Computed values

crystal, experiment, functional, remark, isotropic aggregate VP [km s⁻¹], isotropic aggregate VS [km s⁻¹], Debye characteristic temperature from elastic data [K]
zinc blende HgTe, "longitudinal speed of sound 2.76 km/s (298 K), Debye temperature 143 K (cubic)", RPBE, "doubtful: the k-mesh, or the interpolation on it, may be too coarse", 2.469, 1.218, 121.0